DFT results

We ran RPBE on V_O near the a-SiO₂/a-InGaZnO₄ interface (6.4 Å into the amorphous InGaZnO4 from interface 1, total charge 0, reaction: the O vacancy + H2 → 2 H on its cations) (remark: one path at one site in one model; may include a change elsewhere in the stack; the reactants have a lower arrangement; not checked against measurements) and found that its forward activation energy is 0.22 eV and its reaction energy (negative = exothermic) is -0.73 eV.
When an undercoordinated Si atom with three O neighbours near the interface in model 3 of SiO₂ on Si(001) (3.6 Å into the amorphous SiO2 from interface 2, total charge +1, reaction: Si-H + H on an anion → bare Si + H2) is calculated with HISS (remark: one path at one site in one model; the same calculation in HSE06 missed its lab check), the forward activation energy is 0.85 eV, the energy of the transition state relative to the final state is 0.43 eV and the reaction energy (negative = exothermic) is 0.42 eV.
When a Si dangling bond (three C back-bonds) near the nitrided SiO₂/4H-SiC(0001) and (000-1) interfaces (0.7 Å into the 4H-SiC from interface 1, the Si face, (0001), of 4H-SiC against nitrided SiO2, total charge 0, reaction: Si-H → bare Si + H in a nearby bond) is calculated with HISS (remark: one path at one site in one model; the bonds that change differ from those named; the same calculation in HSE06 missed its lab check), the forward activation energy is 4.55 eV, the energy of the transition state relative to the final state is 0.36 eV and the reaction energy (negative = exothermic) is 4.18 eV.
We ran HSE06 on an O vacancy near the interface of amorphous HfO2 on amorphous InGaZn4O7 (6.7 Å into the amorphous InGaZn4O7 from interface 1, total charge +2, reaction: H in the O vacancy + H on a nearby anion → the vacancy + H2) (remark: one path at one site in one model; the reactants have a lower arrangement; not checked against measurements) and found that its forward activation energy is 0.55 eV and its reaction energy (negative = exothermic) is 0.15 eV.